orthorhombic Fe3NiSi2 [Amm2] | DFT (PBEsol) | average distance between Ni and its 14 nearest neighbours 2.568 Å